Calculated properties

When tetragonal RbEu₂Br₅ (space group I4/mcm) is calculated with r²SCAN+rVV10, the u_rms,∥c(Rb, 298 K) is 0.144 Å, the √⟨u_⊥c²⟩ of Rb at 298 K is 0.167 Å, the u_rms,∥c(Eu, 298 K) is 0.147 Å, the √⟨u_⊥c²⟩ of Eu at 298 K is 0.112 Å, the u_rms,∥c(Br, 298 K) is 0.139 Å and the √⟨u_⊥c²⟩ of Br at 298 K is 0.131 Å.
We ran r2SCAN on triclinic AgCu₃F₇ (space group P1̄) and found that its square root of the a-axis mean-square displacement of Ag at 298 K is 0.135 Å, its root-mean-square displacement of silver atoms along b at 298 K is 0.149 Å, its u_rms,∥c(Ag, 298 K) is 0.164 Å, its square root of the a-axis mean-square displacement of Cu at 298 K is 0.113 Å, its root-mean-square displacement of copper atoms along b at 298 K is 0.126 Å and its u_rms,∥c(Cu, 298 K) is 0.103 Å.
When tetragonal ordered Hf₀.₂₅Zr₀.₇₅O₂ (space group I4̄2m) is calculated with r2SCAN, the u_rms,∥c(Hf, 298 K) is 0.069 Å, the √⟨u_⊥c²⟩ of Hf at 298 K is 0.066 Å, the u_rms,∥c(Zr, 298 K) is 0.066 Å, the √⟨u_⊥c²⟩ of Zr at 298 K is 0.065 Å, the u_rms,∥c(O, 298 K) is 0.074 Å and the √⟨u_⊥c²⟩ of O at 298 K is 0.085 Å.
We ran r2SCAN on monoclinic CsBiO₂ (space group C2/c) and found that its square root of the a-axis mean-square displacement of O at 298 K is 0.137 Å, its root-mean-square displacement of oxygen atoms along b at 298 K is 0.211 Å and its u_rms,∥c(O, 298 K) is 0.115 Å.
When D023-ZrGa₃ is calculated with r2SCAN, the u_rms,∥c(Zr, 298 K) is 0.065 Å, the √⟨u_⊥c²⟩ of Zr at 298 K is 0.061 Å, the u_rms,∥c(Ga, 298 K) is 0.102 Å and the √⟨u_⊥c²⟩ of Ga at 298 K is 0.084 Å.
We ran r²SCAN+U on SrCo2Fe(PO4)3 (space group Imma) and found that its square root of the a-axis mean-square displacement of Sr at 298 K is 0.094 Å, its root-mean-square displacement of strontium atoms along b at 298 K is 0.103 Å, its u_rms,∥c(Sr, 298 K) is 0.075 Å, its square root of the a-axis mean-square displacement of Co at 298 K is 0.076 Å, its root-mean-square displacement of cobalt atoms along b at 298 K is 0.065 Å and its u_rms,∥c(Co, 298 K) is 0.082 Å.
When orthorhombic BaGa₂Se₂S₂ (space group Cccm) is calculated with r²SCAN+rVV10, the square root of the a-axis mean-square displacement of Ba at 298 K is 0.141 Å, the root-mean-square displacement of barium atoms along b at 298 K is 0.112 Å, the u_rms,∥c(Ba, 298 K) is 0.106 Å, the square root of the a-axis mean-square displacement of Ga at 298 K is 0.088 Å, the root-mean-square displacement of gallium atoms along b at 298 K is 0.114 Å and the u_rms,∥c(Ga, 298 K) is 0.121 Å.
When orthorhombic K₈Bi₂Se (space group Immm) is calculated with r²SCAN+rVV10, the square root of the a-axis mean-square displacement of Se at 298 K is 0.257 Å, the root-mean-square displacement of selenium atoms along b at 298 K is 0.154 Å and the u_rms,∥c(Se, 298 K) is 0.161 Å.
When rhombohedral Zn₂Fe₃CrO₈ (space group R3̄m) is calculated with r²SCAN+U, the u_rms,∥c(O, 298 K) is 0.068 Å and the √⟨u_⊥c²⟩ of O at 298 K is 0.070 Å.
When orthorhombic AuAsSe (space group Pca2₁) is calculated with r²SCAN+rVV10, the square root of the a-axis mean-square displacement of Se at 298 K is 0.141 Å, the root-mean-square displacement of selenium atoms along b at 298 K is 0.091 Å and the u_rms,∥c(Se, 298 K) is 0.093 Å.
We ran r²SCAN+rVV10 on monoclinic Y₂SnTe₄ (space group C2/m) and found that its square root of the a-axis mean-square displacement of Y at 298 K is 0.127 Å, its root-mean-square displacement of yttrium atoms along b at 298 K is 0.107 Å, its u_rms,∥c(Y, 298 K) is 0.105 Å, its square root of the a-axis mean-square displacement of Sn at 298 K is 0.135 Å, its root-mean-square displacement of tin atoms along b at 298 K is 0.135 Å and its u_rms,∥c(Sn, 298 K) is 0.146 Å.
When orthorhombic CsHoZnSe₃ (space group Cmcm) is calculated with r²SCAN+rVV10, the square root of the a-axis mean-square displacement of Zn at 298 K is 0.112 Å, the root-mean-square displacement of zinc atoms along b at 298 K is 0.130 Å, the u_rms,∥c(Zn, 298 K) is 0.100 Å, the square root of the a-axis mean-square displacement of Se at 298 K is 0.098 Å, the root-mean-square displacement of selenium atoms along b at 298 K is 0.109 Å and the u_rms,∥c(Se, 298 K) is 0.099 Å.
We ran r²SCAN+U on PdCrSbO6 (space group P42nm) and found that its u_rms,∥c(O, 298 K) is 0.059 Å and its √⟨u_⊥c²⟩ of O at 298 K is 0.082 Å.
We ran r²SCAN+rVV10 on orthorhombic KHg(CN)₂I (space group Cmcm) and found that its square root of the a-axis mean-square displacement of I at 298 K is 0.139 Å, its root-mean-square displacement of iodine atoms along b at 298 K is 0.196 Å and its u_rms,∥c(I, 298 K) is 0.159 Å.
When trigonal KCdAu₃(CN)₆ (space group P312) is calculated with r2SCAN, the u_rms,∥c(K, 298 K) is 0.188 Å, the √⟨u_⊥c²⟩ of K at 298 K is 0.189 Å, the u_rms,∥c(Cd, 298 K) is 0.108 Å, the √⟨u_⊥c²⟩ of Cd at 298 K is 0.165 Å, the u_rms,∥c(Au, 298 K) is 0.136 Å and the √⟨u_⊥c²⟩ of Au at 298 K is 0.194 Å.
When CaV3O7 (space group Pnma) is calculated with r²SCAN+U, the square root of the a-axis mean-square displacement of Ca at 298 K is 0.088 Å, the root-mean-square displacement of calcium atoms along b at 298 K is 0.082 Å, the u_rms,∥c(Ca, 298 K) is 0.093 Å, the square root of the a-axis mean-square displacement of V at 298 K is 0.088 Å, the root-mean-square displacement of vanadium atoms along b at 298 K is 0.064 Å and the u_rms,∥c(V, 298 K) is 0.067 Å.